Relaxed structures from a DFT study of interstitial Al at the C core of the basal 90° Shockley partial in SiC (P63mc)

They can include metastable forms and reference structures, such as a clean host or a free molecule. Learned potentials proposed many of the starting structures, and made any amorphous part.

The defect in the dipole's cell (AlC448Si448, charge +1), relaxed in r2SCAN:
897
Lattice="19.5527 -20.1928 -1.5565 17.7566 20.1928 1.5522 0 0 12.3107" pbc="T T T"
C 17.566 -17.968 -0.021
Si 19.351 -17.342 -0.018
C 19.445 -15.45 -0.017
Si 15.931 -14.797 -0.015
Si 21.228 -14.82 -0.018
C 15.967 -12.908 -0.014
C 21.278 -12.921 -0.016
Si 14.203 -12.278 -0.013
Si 19.506 -12.288 -0.015
Si 24.842 -12.303 -0.019
C 14.207 -10.406 -0.012
C 19.522 -10.398 -0.012
C 24.863 -10.397 -0.013
Si 12.433 -9.794 -0.013
Si 17.744 -9.769 -0.011
Si 23.082 -9.753 -0.012
Si 28.432 -9.764 -0.014
C 12.422 -7.923 -0.017
C 17.729 -7.878 -0.009
C 23.079 -7.845 -0.008
C 28.442 -7.837 -0.008
Si 8.887 -7.331 -0.026
Si 14.186 -7.298 -0.012
Si 19.497 -7.244 -0.008
Si 24.861 -7.198 -0.007
Si 30.234 -7.21 -0.016
C 8.896 -5.47 -0.048
C 14.158 -5.427 -0.01
C 19.451 -5.355 -0.005
C 24.835 -5.288 -0.002
C 30.26 -5.294 -0.022
Si 10.668 -4.892 -0.014
Si 5.407 -4.793 -0.027
Si 15.902 -4.764 -0.005
Si 21.214 -4.708 -0.007
Si 32.079 -4.694 -0.014
Si 26.623 -4.619 0.031
C 10.694 -3.065 -0.001
C 5.475 -2.901 -0.031
C 15.823 -2.875 0.001
C 21.104 -2.813 -0.008
C 32.158 -2.788 -0.021
Si 14.05 -2.288 0.004
Si 3.752 -2.235 -0.022
Si 19.289 -2.202 -0.002
Si 24.65 -2.115 0.013
Si 30.371 -2.11 -0.031
C 13.905 -0.395 0.008
C 3.883 -0.334 -0.025
C 19.081 -0.316 0.002
C 35.985 -0.307 -0.016
Si 12.142 0.155 0.035
C 26.568 -2.686 0.091
Si 27.17 0.54 0.37
Al 9.822 0.14 1.08
C 8.103 -2.896 1.395
Si 25.083 0.539 1.405
C 20.213 -17.98 1.525
Si 22.013 -17.357 1.528
C 22.106 -15.464 1.524
C 16.798 -15.434 1.522
Si 18.573 -14.808 1.521
Si 23.9 -14.842 1.522
C 13.323 -12.883 1.527
C 18.619 -12.914 1.523
C 23.947 -12.936 1.523
Si 16.853 -12.284 1.524
Si 22.17 -12.291 1.524
C 11.55 -10.408 1.527
C 16.862 -10.402 1.527
C 22.19 -10.394 1.526
C 27.538 -10.412 1.526
Si 9.774 -9.799 1.525
Si 15.088 -9.783 1.528
Si 20.408 -9.762 1.528
Si 25.758 -9.752 1.526
C 9.771 -7.931 1.514
C 15.074 -7.903 1.529
C 20.397 -7.864 1.531
C 25.764 -7.833 1.53
Si 11.544 -7.332 1.528
Si 16.835 -7.265 1.532
Si 22.172 -7.225 1.531
Si 27.55 -7.189 1.535
C 11.536 -5.475 1.532
C 6.274 -5.412 1.511
C 16.792 -5.381 1.537
C 22.128 -5.332 1.533
C 27.559 -5.271 1.547
Si 8.046 -4.806 1.469
Si 13.285 -4.822 1.534
Si 18.545 -4.732 1.535
Si 23.9 -4.676 1.535
Si 29.385 -4.659 1.532
C 13.252 -2.951 1.546
C 2.877 -2.861 1.527
C 18.44 -2.839 1.539
C 23.786 -2.782 1.537
C 29.453 -2.762 1.531
Si 11.501 -2.38 1.534
Si 6.364 -2.294 1.488
Si 16.644 -2.229 1.549
Si 21.953 -2.175 1.536
Si 33.108 -2.177 1.522
C 6.312 -0.401 1.514
C 1.299 -0.316 1.538
C 21.707 -0.293 1.534
C 33.346 -0.284 1.495
Si 3.082 0.305 1.534
Si 19.911 0.327 1.546
Si 35.141 0.334 1.516
Si 29.919 0.394 1.522
C 8.727 2.065 1.457
C 3.322 2.194 1.539
C 19.731 2.22 1.547
Si 5.129 2.814 1.515
Si 21.473 2.868 1.543
Si 31.849 2.893 1.54
C 10.64 4.604 1.543
C 5.228 4.704 1.534
C 16.065 4.702 1.548
C 21.397 4.753 1.547
C 31.915 4.779 1.54
Si 7.029 5.326 1.512
Si 12.457 5.285 1.548
Si 17.838 5.352 1.546
Si 28.422 5.461 1.547
C 7.067 7.234 1.532
C 12.429 7.199 1.545
C 17.795 7.248 1.545
C 23.119 7.29 1.548
C 28.424 7.326 1.542
Si 10.648 7.846 1.541
Si 16.01 7.863 1.545
Si 21.343 7.894 1.546
Si 26.65 7.923 1.549
C 10.655 9.762 1.544
C 16.005 9.758 1.545
C 21.331 9.774 1.543
C 26.644 9.786 1.54
Si 14.228 10.394 1.545
Si 19.559 10.399 1.543
Si 24.87 10.397 1.541
C 14.25 12.301 1.546
C 19.574 12.292 1.542
C 24.871 12.269 1.535
Si 16.039 12.925 1.544
Si 21.35 12.908 1.538
C 16.092 14.82 1.544
C 21.389 14.793 1.535
Si 17.886 15.448 1.542
C 17.993 17.346 1.543
Si 16.242 17.991 1.543
Si 27.662 -2.094 1.607
C 11.48 -0.544 1.574
C 16.432 -0.342 1.567
Si 14.617 0.259 1.599
C 14.385 2.155 1.562
C 30.077 2.288 1.556
C 24.91 2.39 1.552
Si 10.762 2.709 1.559
Si 16.161 2.811 1.553
Si 26.66 2.995 1.601
C 26.662 4.851 1.573
Si 23.147 5.41 1.552
C 28.152 -0.24 1.737
Si 7.74 0.521 1.953
C 8.912 -0.452 2.815
Si 8.89 -7.321 3.044
C 8.894 -5.45 3.02
Si 8.921 -2.315 2.963
Si 24.691 -2.119 3.045
C 30.811 -0.252 3.012
C 24.419 -0.236 3.002
Si 32.552 0.359 3.047
C 17.56 -17.966 3.059
Si 19.347 -17.339 3.061
C 19.441 -15.447 3.06
Si 15.941 -14.782 3.062
Si 21.225 -14.818 3.06
C 15.974 -12.899 3.064
C 21.276 -12.919 3.061
Si 14.206 -12.279 3.067
Si 19.504 -12.287 3.063
Si 24.844 -12.301 3.061
C 14.209 -10.408 3.068
C 19.521 -10.397 3.066
C 24.864 -10.396 3.065
Si 12.435 -9.798 3.066
Si 17.743 -9.77 3.067
Si 23.082 -9.753 3.066
Si 28.432 -9.76 3.067
C 12.428 -7.932 3.064
C 17.728 -7.88 3.071
C 23.08 -7.845 3.069
C 28.442 -7.834 3.075
Si 14.187 -7.298 3.07
Si 19.496 -7.245 3.071
Si 24.861 -7.199 3.069
Si 30.235 -7.21 3.076
C 14.158 -5.426 3.077
C 19.448 -5.356 3.075
C 24.838 -5.29 3.07
C 30.262 -5.294 3.083
Si 5.421 -4.784 3.056
Si 10.654 -4.846 3.058
Si 15.898 -4.759 3.078
Si 21.211 -4.709 3.073
Si 32.085 -4.701 3.072
Si 26.626 -4.622 3.076
C 10.649 -2.973 3.068
C 5.509 -2.885 3.054
C 15.809 -2.866 3.089
C 21.097 -2.817 3.074
C 32.178 -2.806 3.074
C 26.577 -2.69 3.079
Si 3.767 -2.251 3.071
Si 14.025 -2.269 3.099
Si 19.285 -2.203 3.08
Si 30.409 -2.114 3.067
C 3.883 -0.348 3.106
C 19.069 -0.318 3.079
C 35.978 -0.304 3.068
Si 0.47 0.321 3.085
Si 17.274 0.304 3.096
Si 22.565 0.362 3.052
C 6.05 2.13 3.052
C 11.645 2.074 3.11
C 17.076 2.198 3.089
C 22.357 2.249 3.084
C 32.701 2.253 3.072
C 27.522 2.379 3.147
Si 7.888 2.828 3.092
Si 13.46 2.757 3.102
Si 18.832 2.842 3.083
Si 24.072 2.934 3.102
Si 34.472 2.87 3.07
Si 29.271 3 3.091
C 7.928 4.688 3.054
C 13.366 4.658 3.088
C 18.741 4.73 3.084
C 24.03 4.807 3.102
C 29.295 4.853 3.081
Si 9.752 5.281 3.087
Si 15.155 5.324 3.087
Si 20.502 5.377 3.084
Si 31.064 5.436 3.079
Si 25.781 5.451 3.107
C 9.752 7.2 3.081
C 15.116 7.228 3.084
C 20.463 7.267 3.083
C 25.769 7.319 3.091
Si 13.328 7.848 3.085
Si 7.971 7.866 3.076
Si 18.683 7.879 3.083
Si 23.995 7.913 3.086
Si 29.308 7.921 3.082
C 13.328 9.755 3.083
C 18.673 9.767 3.082
C 23.986 9.783 3.08
Si 11.552 10.413 3.083
Si 16.898 10.396 3.082
Si 22.216 10.404 3.08
C 11.568 12.336 3.085
C 16.919 12.295 3.082
C 22.226 12.291 3.077
Si 13.365 12.946 3.083
Si 18.7 12.92 3.081
Si 24.002 12.897 3.072
C 13.409 14.846 3.083
C 18.752 14.811 3.081
Si 20.535 15.434 3.076
Si 15.218 15.463 3.083
C 15.32 17.362 3.082
Si 18.891 17.978 3.084
C 13.767 -0.384 3.171
Si 5.625 0.236 3.177
Si 11.875 0.161 3.211
Si 27.871 0.566 3.44
Si 8.466 0.246 4.448
C 8.097 -2.973 4.513
Si 29.962 0.541 4.469
C 20.212 -17.977 4.596
Si 22.012 -17.351 4.603
C 22.104 -15.459 4.597
C 16.795 -15.435 4.6
Si 18.57 -14.807 4.6
Si 23.9 -14.841 4.597
C 13.32 -12.89 4.606
C 18.618 -12.913 4.602
C 23.946 -12.934 4.596
Si 16.852 -12.283 4.604
Si 22.169 -12.29 4.6
C 11.55 -10.408 4.605
C 16.862 -10.402 4.607
C 22.19 -10.393 4.604
C 27.538 -10.408 4.603
Si 9.775 -9.801 4.598
Si 15.087 -9.781 4.607
Si 20.408 -9.761 4.605
Si 25.759 -9.75 4.604
C 9.771 -7.934 4.584
C 15.073 -7.9 4.61
C 20.399 -7.862 4.608
C 25.763 -7.83 4.608
Si 11.541 -7.33 4.595
Si 16.834 -7.263 4.611
Si 22.175 -7.222 4.608
Si 27.545 -7.179 4.614
C 11.528 -5.469 4.595
C 6.271 -5.433 4.589
C 16.79 -5.379 4.616
C 22.135 -5.326 4.61
C 27.537 -5.247 4.626
Si 8.043 -4.844 4.562
Si 13.271 -4.812 4.613
Si 18.543 -4.731 4.615
Si 23.911 -4.669 4.608
Si 29.339 -4.608 4.608
C 2.885 -2.862 4.612
C 13.218 -2.932 4.629
C 18.436 -2.838 4.62
C 23.821 -2.766 4.6
C 29.336 -2.635 4.603
Si 6.405 -2.28 4.598
Si 16.642 -2.224 4.628
Si 21.965 -2.172 4.605
Si 33.119 -2.178 4.604
C 6.623 -0.374 4.647
C 1.324 -0.317 4.635
C 16.442 -0.337 4.639
C 21.708 -0.292 4.582
C 33.346 -0.285 4.602
Si 19.911 0.328 4.606
Si 35.139 0.336 4.61
Si 25.123 0.389 4.601
C 8.791 2.125 4.562
C 3.348 2.192 4.626
C 14.403 2.168 4.637
C 19.726 2.221 4.621
C 24.957 2.288 4.634
C 30.134 2.391 4.619
Si 10.693 2.685 4.634
Si 5.174 2.79 4.649
Si 16.169 2.819 4.628
Si 21.467 2.869 4.62
Si 31.882 2.936 4.613
C 10.653 4.615 4.624
C 5.242 4.689 4.614
C 16.071 4.709 4.624
C 21.394 4.755 4.622
C 26.66 4.838 4.649
C 31.934 4.808 4.615
Si 7.041 5.325 4.62
Si 12.454 5.29 4.628
Si 17.842 5.356 4.623
Si 23.141 5.423 4.628
Si 28.422 5.45 4.63
C 7.07 7.234 4.616
C 12.433 7.207 4.624
C 17.798 7.251 4.622
C 23.115 7.299 4.624
C 28.424 7.319 4.623
Si 10.652 7.852 4.622
Si 16.013 7.866 4.622
Si 21.341 7.898 4.622
Si 26.651 7.922 4.626
C 10.656 9.767 4.621
C 16.006 9.761 4.621
C 21.33 9.778 4.618
C 26.644 9.784 4.616
Si 14.229 10.398 4.621
Si 19.56 10.402 4.62
Si 24.872 10.399 4.616
C 14.25 12.305 4.622
C 19.577 12.295 4.619
C 24.874 12.275 4.609
Si 16.039 12.927 4.621
Si 21.353 12.912 4.616
C 16.093 14.822 4.621
C 21.398 14.8 4.614
Si 17.887 15.449 4.621
C 17.993 17.349 4.624
Si 16.24 17.992 4.623
Si 11.453 -2.389 4.651
Si 27.383 -2.065 4.673
Si 3.123 0.302 4.671
Si 14.638 0.273 4.663
Si 26.666 2.977 4.675
C 26.897 -0.233 4.8
C 11.071 -0.56 4.885
C 9.533 -0.551 5.658
Si 9 -2.384 6.015
C 17.561 -17.966 6.131
Si 19.345 -17.337 6.133
C 19.441 -15.446 6.136
Si 15.931 -14.796 6.14
Si 21.224 -14.815 6.135
C 15.967 -12.907 6.142
C 21.276 -12.916 6.138
Si 14.203 -12.278 6.143
Si 19.505 -12.286 6.14
Si 24.845 -12.301 6.136
C 14.206 -10.406 6.144
C 19.521 -10.396 6.143
C 24.864 -10.395 6.141
Si 12.432 -9.794 6.144
Si 17.744 -9.768 6.145
Si 23.082 -9.752 6.143
Si 28.433 -9.76 6.143
C 12.421 -7.922 6.142
C 17.729 -7.878 6.148
C 23.08 -7.845 6.147
C 28.443 -7.834 6.148
Si 8.889 -7.346 6.122
Si 14.182 -7.291 6.148
Si 19.497 -7.243 6.148
Si 24.861 -7.197 6.148
Si 30.235 -7.209 6.139
C 8.9 -5.495 6.098
C 30.26 -5.293 6.134
Si 10.662 -4.896 6.147
Si 5.416 -4.8 6.128
Si 21.214 -4.707 6.149
Si 32.078 -4.694 6.141
C 5.501 -2.908 6.122
C 21.104 -2.812 6.147
C 32.157 -2.788 6.134
Si 30.37 -2.11 6.124
C 24.242 -0.261 6.105
C 35.989 -0.306 6.142
C 30.631 -0.218 6.075
Si 22.501 0.353 6.131
Si 32.48 0.37 6.118
C 32.686 2.255 6.15
Si 7.945 2.746 6.142
Si 34.465 2.868 6.15
C 7.947 4.659 6.146
Si 23.998 12.885 6.149
C 14.148 -5.415 6.156
C 19.451 -5.354 6.151
C 24.835 -5.287 6.153
Si 15.893 -4.756 6.155
Si 26.623 -4.619 6.187
C 10.675 -3.066 6.169
C 15.801 -2.864 6.165
C 26.569 -2.685 6.247
Si 14.019 -2.264 6.173
Si 3.79 -2.236 6.152
Si 19.289 -2.2 6.155
Si 24.651 -2.115 6.168
C 13.819 -0.374 6.201
C 4.044 -0.339 6.202
C 19.081 -0.314 6.158
Si 0.469 0.323 6.159
Si 17.273 0.308 6.174
C 6.089 2.147 6.183
C 11.695 2.112 6.166
C 17.076 2.201 6.17
C 22.348 2.249 6.154
C 27.511 2.357 6.226
Si 13.476 2.787 6.168
Si 18.833 2.842 6.163
Si 24.066 2.939 6.155
Si 29.263 2.949 6.173
C 13.382 4.681 6.165
C 18.742 4.73 6.162
C 24.027 4.809 6.159
C 29.289 4.822 6.167
Si 9.757 5.287 6.161
Si 15.163 5.335 6.163
Si 20.503 5.377 6.162
Si 25.781 5.449 6.181
Si 31.058 5.425 6.157
C 9.754 7.209 6.159
C 15.123 7.235 6.161
C 20.464 7.267 6.161
C 25.769 7.317 6.167
Si 7.974 7.871 6.156
Si 13.335 7.855 6.161
Si 18.684 7.88 6.161
Si 23.995 7.912 6.162
Si 29.308 7.922 6.16
C 13.332 9.759 6.16
C 18.673 9.768 6.159
C 23.986 9.782 6.156
Si 11.555 10.41 6.161
Si 16.898 10.397 6.16
Si 22.215 10.401 6.157
C 11.573 12.326 6.163
C 16.919 12.296 6.159
C 22.224 12.285 6.154
Si 13.368 12.943 6.163
Si 18.701 12.919 6.158
C 13.415 14.842 6.165
C 18.753 14.811 6.158
Si 20.538 15.433 6.158
Si 15.221 15.462 6.162
C 15.326 17.36 6.163
Si 18.899 17.977 6.167
Si 5.927 0.247 6.256
Si 12.025 0.214 6.259
Si 27.17 0.54 6.526
Si 9.45 0.205 7.433
C 8.08 -3.024 7.538
Si 8.038 -4.874 7.621
C 33.341 -0.284 7.648
Si 25.083 0.539 7.561
C 8.97 2.101 7.605
C 20.203 -17.977 7.669
Si 22.002 -17.349 7.666
C 22.1 -15.456 7.671
C 16.798 -15.434 7.677
Si 18.572 -14.807 7.676
Si 23.895 -14.833 7.665
C 13.323 -12.884 7.682
C 18.619 -12.913 7.679
C 23.943 -12.929 7.673
Si 16.852 -12.283 7.68
Si 22.169 -12.288 7.677
C 11.55 -10.41 7.683
C 16.862 -10.402 7.682
C 22.189 -10.392 7.681
C 27.538 -10.409 7.681
Si 9.775 -9.803 7.68
Si 15.087 -9.782 7.683
Si 20.408 -9.761 7.683
Si 25.759 -9.752 7.681
C 9.77 -7.937 7.67
C 15.073 -7.901 7.684
C 20.398 -7.864 7.686
C 25.764 -7.833 7.686
Si 11.539 -7.33 7.686
Si 16.834 -7.263 7.686
Si 22.172 -7.225 7.686
Si 27.55 -7.189 7.691
C 11.524 -5.47 7.694
C 6.261 -5.445 7.667
C 16.79 -5.378 7.691
C 22.129 -5.332 7.688
C 27.559 -5.271 7.703
Si 13.26 -4.797 7.693
Si 18.544 -4.73 7.69
Si 23.901 -4.676 7.69
Si 29.385 -4.659 7.687
C 2.884 -2.867 7.68
C 13.193 -2.906 7.71
C 18.437 -2.837 7.693
C 23.788 -2.782 7.692
C 29.453 -2.762 7.686
Si 6.38 -2.353 7.675
Si 11.424 -2.321 7.703
Si 16.64 -2.223 7.702
Si 21.955 -2.174 7.69
Si 33.106 -2.177 7.676
C 1.325 -0.316 7.688
C 16.426 -0.335 7.719
C 21.71 -0.292 7.688
Si 3.131 0.306 7.699
Si 14.611 0.277 7.747
Si 19.916 0.329 7.698
Si 35.133 0.335 7.667
Si 29.918 0.394 7.677
C 3.332 2.2 7.691
C 14.392 2.171 7.719
C 19.731 2.222 7.701
C 30.076 2.288 7.711
C 24.91 2.39 7.707
Si 5.158 2.806 7.692
Si 10.76 2.757 7.695
Si 16.164 2.819 7.709
Si 21.474 2.869 7.698
Si 31.848 2.893 7.695
C 5.234 4.705 7.687
C 10.687 4.658 7.699
C 16.07 4.71 7.704
C 21.397 4.754 7.702
C 31.915 4.779 7.695
C 26.662 4.851 7.728
Si 7.042 5.322 7.677
Si 12.471 5.313 7.704
Si 17.841 5.356 7.701
Si 23.148 5.41 7.707
Si 28.423 5.461 7.702
C 7.069 7.237 7.689
C 12.442 7.221 7.701
C 17.798 7.251 7.7
C 23.119 7.29 7.702
C 28.424 7.325 7.698
Si 10.654 7.852 7.7
Si 16.013 7.867 7.701
Si 21.343 7.893 7.699
Si 26.65 7.922 7.703
C 10.656 9.768 7.7
C 16.006 9.761 7.7
C 21.331 9.773 7.696
C 26.645 9.785 7.694
Si 14.229 10.397 7.701
Si 19.559 10.399 7.698
Si 24.869 10.393 7.694
C 14.25 12.303 7.701
C 19.575 12.291 7.696
C 24.87 12.264 7.687
Si 16.039 12.926 7.7
Si 21.351 12.905 7.694
C 16.093 14.82 7.7
C 21.395 14.79 7.691
Si 17.887 15.447 7.698
C 17.995 17.344 7.701
Si 16.244 17.991 7.7
Si 27.662 -2.094 7.762
C 11.203 -0.426 7.792
Si 26.66 2.995 7.756
C 6.749 -0.514 7.889
C 28.151 -0.24 7.893
C 8.269 -0.521 8.644
Si 8.818 -2.354 9.083
Si 7.924 2.727 9.142
C 17.559 -17.967 9.213
Si 19.345 -17.34 9.211
C 19.441 -15.448 9.215
Si 15.942 -14.783 9.218
Si 21.225 -14.817 9.212
C 15.974 -12.9 9.22
C 21.276 -12.918 9.216
Si 14.206 -12.28 9.222
Si 19.505 -12.287 9.219
Si 24.845 -12.304 9.212
C 14.208 -10.409 9.222
C 19.521 -10.397 9.221
C 24.865 -10.397 9.219
Si 12.435 -9.798 9.221
Si 17.743 -9.771 9.222
Si 23.082 -9.753 9.221
Si 28.432 -9.762 9.222
C 12.427 -7.931 9.219
C 17.729 -7.88 9.224
C 23.08 -7.846 9.224
C 28.442 -7.835 9.231
Si 8.887 -7.335 9.205
Si 14.185 -7.294 9.221
Si 19.497 -7.245 9.225
Si 24.861 -7.199 9.225
Si 30.234 -7.21 9.232
C 8.885 -5.475 9.184
C 14.153 -5.418 9.223
C 19.45 -5.356 9.228
C 24.838 -5.291 9.226
C 30.262 -5.294 9.239
Si 5.41 -4.811 9.215
Si 10.63 -4.839 9.212
Si 15.895 -4.756 9.229
Si 21.213 -4.709 9.227
Si 32.085 -4.702 9.227
Si 26.626 -4.622 9.232
C 5.492 -2.93 9.218
C 10.587 -2.945 9.225
C 15.803 -2.862 9.237
C 21.1 -2.817 9.228
C 32.177 -2.807 9.229
C 26.577 -2.69 9.234
Si 14.018 -2.261 9.247
Si 3.775 -2.245 9.218
Si 19.289 -2.202 9.231
Si 24.692 -2.119 9.201
Si 30.408 -2.114 9.223
C 3.95 -0.344 9.237
C 19.075 -0.317 9.228
C 30.81 -0.252 9.167
C 35.968 -0.304 9.211
C 24.419 -0.235 9.157
Si 0.456 0.323 9.218
Si 17.285 0.308 9.241
Si 22.566 0.362 9.207
Si 32.55 0.359 9.202
C 6.045 2.14 9.209
C 17.078 2.201 9.245
C 22.357 2.249 9.239
C 32.7 2.253 9.227
Si 18.833 2.845 9.239
Si 34.471 2.87 9.224
Si 29.271 3 9.246
C 7.94 4.647 9.191
C 13.377 4.674 9.245
C 18.743 4.732 9.24
C 29.295 4.852 9.236
Si 9.751 5.277 9.229
Si 15.159 5.331 9.243
Si 20.503 5.378 9.24
Si 31.065 5.435 9.235
C 9.752 7.203 9.237
C 15.12 7.234 9.241
C 20.464 7.267 9.239
C 25.769 7.318 9.247
Si 7.973 7.868 9.229
Si 13.332 7.854 9.242
Si 18.684 7.879 9.238
Si 23.995 7.911 9.241
Si 29.308 7.919 9.237
C 13.33 9.76 9.241
C 18.673 9.766 9.237
C 23.985 9.779 9.234
Si 11.552 10.414 9.24
Si 16.898 10.396 9.239
Si 22.213 10.397 9.235
C 11.567 12.337 9.241
C 16.918 12.295 9.238
C 22.22 12.278 9.232
Si 13.365 12.945 9.239
Si 18.7 12.917 9.236
Si 23.994 12.876 9.227
C 13.409 14.845 9.238
C 18.753 14.808 9.235
Si 20.537 15.429 9.231
Si 15.216 15.462 9.237
C 15.317 17.361 9.235
Si 18.901 17.978 9.236
C 13.758 -0.375 9.301
Si 5.75 0.245 9.266
C 11.669 2.109 9.266
C 27.522 2.379 9.303
Si 13.462 2.776 9.258
Si 24.072 2.934 9.258
C 24.03 4.807 9.257
Si 25.782 5.451 9.262
Si 11.893 0.205 9.359
Si 27.871 0.566 9.597
Si 8.333 0.21 10.457
Si 29.962 0.54 10.625
C 20.208 -17.98 10.75
Si 22.005 -17.353 10.745
Si 23.896 -14.838 10.743
C 9.769 -7.933 10.747
Si 11.539 -7.327 10.749
C 11.525 -5.464 10.742
Si 8.025 -4.857 10.718
C 8.056 -2.997 10.669
C 21.709 -0.293 10.738
C 8.761 2.086 10.687
Si 5.138 2.815 10.736
Si 7.038 5.31 10.737
C 22.103 -15.461 10.751
C 16.797 -15.437 10.756
Si 18.573 -14.81 10.756
C 13.32 -12.89 10.761
C 18.62 -12.915 10.758
C 23.945 -12.933 10.752
Si 16.853 -12.284 10.76
Si 22.169 -12.291 10.755
C 11.549 -10.409 10.76
C 16.862 -10.402 10.762
C 22.19 -10.394 10.759
C 27.537 -10.414 10.757
Si 9.774 -9.8 10.758
Si 15.088 -9.782 10.76
Si 20.408 -9.761 10.76
Si 25.759 -9.753 10.759
C 15.074 -7.901 10.76
C 20.399 -7.862 10.763
C 25.763 -7.832 10.764
Si 16.835 -7.264 10.762
Si 22.175 -7.223 10.763
Si 27.545 -7.18 10.769
C 6.259 -5.448 10.751
C 16.793 -5.381 10.765
C 22.135 -5.327 10.765
C 27.537 -5.247 10.781
Si 13.274 -4.817 10.763
Si 18.545 -4.732 10.767
Si 23.911 -4.669 10.763
Si 29.339 -4.608 10.764
C 2.87 -2.867 10.753
C 13.226 -2.941 10.772
C 18.442 -2.84 10.769
C 23.821 -2.766 10.756
C 29.336 -2.635 10.759
Si 11.464 -2.393 10.78
Si 6.369 -2.291 10.754
Si 16.651 -2.227 10.773
Si 21.966 -2.173 10.76
Si 33.119 -2.178 10.759
Si 27.383 -2.065 10.829
C 6.558 -0.391 10.824
C 1.29 -0.317 10.755
C 16.462 -0.338 10.775
C 33.346 -0.285 10.756
Si 3.074 0.308 10.751
Si 14.67 0.274 10.784
Si 19.911 0.327 10.76
Si 35.137 0.335 10.761
Si 25.123 0.389 10.757
C 3.317 2.2 10.756
C 14.403 2.166 10.792
C 19.726 2.22 10.776
C 24.957 2.288 10.789
C 30.134 2.39 10.775
Si 10.67 2.667 10.767
Si 16.171 2.82 10.786
Si 21.467 2.868 10.775
Si 31.883 2.936 10.769
Si 26.666 2.977 10.831
C 10.643 4.603 10.777
C 5.228 4.707 10.755
C 16.071 4.708 10.782
C 21.394 4.755 10.778
C 26.66 4.838 10.804
C 31.935 4.807 10.771
Si 12.446 5.283 10.778
Si 17.842 5.355 10.78
Si 23.141 5.423 10.784
Si 28.423 5.45 10.786
C 7.07 7.228 10.762
C 12.43 7.202 10.778
C 17.798 7.25 10.778
C 23.115 7.298 10.78
C 28.424 7.318 10.778
Si 10.648 7.846 10.776
Si 16.012 7.865 10.779
Si 21.34 7.895 10.778
Si 26.651 7.921 10.783
C 10.655 9.763 10.778
C 16.006 9.76 10.778
C 21.329 9.773 10.775
C 26.645 9.783 10.774
Si 14.228 10.397 10.779
Si 19.558 10.398 10.776
Si 24.87 10.393 10.773
C 14.249 12.304 10.778
C 19.572 12.289 10.775
C 24.87 12.265 10.767
Si 16.038 12.926 10.777
Si 21.348 12.902 10.771
C 16.091 14.82 10.775
C 21.389 14.784 10.769
Si 17.885 15.447 10.773
C 17.989 17.346 10.771
Si 16.237 17.991 10.772
C 11.123 -0.561 10.958
C 26.896 -0.233 10.956
C 9.58 -0.588 11.542
Si 9.026 -2.364 12.11
C 30.633 -0.218 12.232
Si 7.84 2.751 12.21
C 24.241 -0.261 12.261
Si 0.462 0.321 12.302
Si 5.651 0.288 12.266
Si 17.273 0.303 12.327
Si 22.499 0.352 12.288
Si 32.484 0.369 12.275
C 11.656 2.059 12.325
C 5.995 2.165 12.286
C 17.075 2.197 12.326
C 22.348 2.248 12.31
C 32.689 2.254 12.306
Si 13.468 2.768 12.327
Si 18.833 2.839 12.319
Si 24.066 2.938 12.311
Si 29.263 2.949 12.329
Si 34.468 2.866 12.307
C 7.921 4.65 12.283
C 13.368 4.661 12.32
C 18.742 4.728 12.319
C 24.027 4.808 12.315
C 29.289 4.821 12.323
Si 9.736 5.266 12.3
Si 15.157 5.326 12.319
Si 20.502 5.376 12.318
Si 25.781 5.448 12.336
Si 31.058 5.425 12.313
C 9.749 7.193 12.315
C 15.117 7.228 12.317
C 20.463 7.266 12.318
C 25.769 7.317 12.323
Si 13.328 7.845 12.316
Si 7.97 7.864 12.305
Si 18.683 7.878 12.317
Si 23.994 7.911 12.319
Si 29.308 7.921 12.315
C 13.33 9.752 12.317
C 18.672 9.766 12.316
C 23.985 9.78 12.314
Si 11.554 10.407 12.316
Si 16.898 10.395 12.316
Si 22.213 10.397 12.313
C 11.573 12.324 12.319
C 16.917 12.294 12.316
C 22.22 12.279 12.311
Si 13.368 12.943 12.319
Si 18.698 12.917 12.313
Si 23.993 12.877 12.307
C 13.415 14.842 12.32
C 18.748 14.808 12.312
Si 20.532 15.43 12.307
Si 15.22 15.461 12.316
C 15.326 17.36 12.316
Si 18.888 17.977 12.309
C 27.511 2.357 12.382
